| crystal | space group | case | theory | result |
|---|---|---|---|---|
| ZrTiCS | R3m | (11-20) surface, 10.0 Å film | DFT (PBE) | work function 3.43 eV |
| PtPdGe2 | Pmn21 | - | DFT (r2SCAN) | density of states within about 0.4 eV of the Fermi level 0.286 states/eV per atom |
| CsTlI2 | P-3m1 | (10-10) surface, 13.5 Å film | DFT (PBE) | electron affinity 2.63 eV |
| LiGaS2 (lithium gallium disulfide) | P-3m1, trigonal | (10-10) face, 15.3 Å film | PW91 | ionization energy 6.32 eV |